Y2Se3 in C2/m by r²SCAN+rVV10 shifted to the HSE06 gap → index of refraction at 589 nm for light polarized 9° from the c-axis 2.73, refractive index for 589 nm light polarised parallel to the b-axis 2.76, index of refraction at 589 nm approximately perpendicular to the bc-plane 2.77
Ca2MgBi2 in Ibam by r²SCAN shifted to the HSE06 gap with spin–orbit coupling → real part of the refractive index for E ∥ a at 589 nm 4.43, refractive index for 589 nm light polarised parallel to the b-axis 4.04, real part of the refractive index for E ∥ c at 589 nm 4.17